Compound, Case, Method, Remark, Result
O at the coincidence interface of Mo(110) with Si-terminated 3C-SiC(111), "one solute atom per 0.84 nm², matched at 6:5 surface cells, rotated by 19.5°, SiC strained by 2.3% and 0.2%", r²SCAN, "not checked against measurements; an idealized interface, with no sites tried inside the SiC; includes a transfer of charge that parted faces wouldn't have", "E_seg,FS (interstitial site in bulk Mo, solute on the SiC fracture surface, negative if favourable) -3.64 eV"
hydroxylated (-111) surface of monoclinic HfO2 with 2.3 terminal and 2.3 bridging OH groups per nm², "Cl atom (bonded to B, and to Hf of the surface; one of 2 alike) of intact adsorbed BCl3, coverage 0.76 per nm²", PBEsol ΔSCF on r2SCAN+rVV10 geometries, "its lab check passed, but had no case like this; a bond of the surface opens", "Cl 2p3/2 core ionization energy (relative to the vacuum level of the surface with no adsorbate, calibrated using one experimental peak) 204.14 eV"
amorphous Si3N4 with 4.3×10¹⁴ cm⁻² NH2 and 4.3×10¹⁴ cm⁻² NH, "isopropoxodimethylaluminium adsorbed, 1.16 nm² cell, gas at 10 Pa", transition-state theory on ωB97M-V//r2SCAN+rVV10, not checked against measurements; one patch of a glass that a learned potential made; the slab has a lower form, "lg θeq for molecular adsorption at 250 °C, with no reactions considered 0.0"
Si3H8* + Br* -> SiH3SiH2SiH2* + HBr* step on the Si-terminated NbSi2(10-12) slab, -, r2SCAN+rVV10//rev-vdW-DF2, "the same calculation in rev-vdW-DF2 missed its lab check; only an estimate, as no saddle converged", E_act vs. separately adsorbed reactants 1.73 eV
T-phase (P42/nmc) ZrO2 (101) film with 6 layers of metal ions and vacuum on both sides, "indexed on a 3.6 × 3.6 × 5.2 Å cell, bare, doped with 1 Si for Zr per 45 Å² cell, dopants in the second cation layer", one-shot HSE06 on r2SCAN+rVV10 orbitals and geometries, the same calculation in r2SCAN+rVV10 missed its lab check, energy of segregation from the middle of the slab (negative if exothermic) -0.244 eV per Si
the gas-phase dissociation CF3CHFCHF2⁻ (much stretched) → CF3CHFCHF⁻ (rearranged) + F, "parent molecule: 1,1,1,2,3,3-hexafluoropropane", ωB97M-V//ωB97X-D3(BJ), not checked against measurements, D(0 K) 2.36 eV
rutile-type TiO2 with 1 Al and 1 Sb substituted on the Ti sublattice per 16-formula-unit cell, "lowest arrangement found, stress-free, space group Fmm2, the ideal rutile cell's axes a ≤ b", LDA, not checked against measurements, a 4.549 Å; lattice parameter b 4.549 Å; cell length c 2.925 Å; unit-cell volume per formula unit (V/Z) 30.27 Å^3; maximum angular distortion of the unit cell from 90° 0.1 deg
N on O's site with added F near the interface of amorphous SiO2 on amorphous InGaZnO4 (model 2), 3.5 Å into the amorphous InGaZnO4 from interface 1, r²SCAN, one site in one model; includes a wider rearrangement of the stack; an unsure charge correction; not checked against measurements, "fluorine binding energy (positive when bound, relative to the free atom) for EF at the top of the valence band of amorphous InGaZnO4 8.21 eV; energy released on binding a free F atom, with the Fermi level at mid-gap of amorphous InGaZnO4 5.35 eV"
gas-phase reaction Mo(NEtMe)6 + NH3 → Mo(NH2)(NEtMe)5 + HNEtMe, -, ωB97M-V//PBE0-D3(BJ), not checked against measurements; the barrier from the reactants' complex may be much higher, "single-step enthalpy of the transition state relative to separated reactants at 298 K 256.7 kJ mol⁻¹; ΔG‡ (298 K, 1 bar), one step, relative to separated reactants 314 kJ mol⁻¹; ΔG‡ (500 K, 1 bar), one step, relative to separated reactants 352 kJ mol⁻¹; ΔG‡ (700 K, 1 bar), one step, relative to separated reactants 388 kJ mol⁻¹"
Al(C2H5)Cl2(ads) → Al(C2H5)Cl(ads) + Cl(ads) on Al3Sc(111) with mixed Al/Sc termination, -, harmonic transition-state theory on r2SCAN+rVV10//rev-vdW-DF2, the same calculation in rev-vdW-DF2 missed its lab check on barriers, "decadic logarithm of the forward rate coefficient in s⁻¹ at 200 °C 11.8; decadic logarithm of the forward rate coefficient in s⁻¹ at 300 °C 12.0; decadic logarithm of the forward rate coefficient in s⁻¹ at 400 °C 12.1; log10 kb (s⁻¹ per site, unit coverages) at 300 °C 9.9; base-10 logarithm of the reactive sticking coefficient at 300 °C 0.0"
H-terminated Si0.5Ge0.5(100)-(2×1) surface with one H per dimer atom, "etch step (*Ge)2(*SiH)GeH + HF(g) + H2O(g) → (*Ge)2(*SiH)GeF + H2(g) + H2O(g) (HF replacing H, with H2O as the proton's relay), 1.22 nm² cell", HSE06-D3(BJ)//r2SCAN+rVV10, r2SCAN+rVV10 missed its lab check on barriers; one random arrangement of the alloy, E(TS) − E(adsorbed state) 1.62 eV; transition-state energy relative to the separated reactants 0.94 eV; reverse barrier from the adsorbed products 1.62 eV; overall activation barrier including product desorption (maximum energy increase from any state to a subsequent one) 1.62 eV
Ca-substituted perovskite SrTiO3 (5 Ca on Sr sites per 8 formula units), "one quasi-random cell, stress-free, space group Pm, pseudocubic axes a ≤ b ≤ c", r2SCAN+rVV10, not checked against measurements, a 3.840 Å; lattice parameter b 3.850 Å; cell length c 3.852 Å; unit-cell volume per formula unit (V/Z) 56.95 Å^3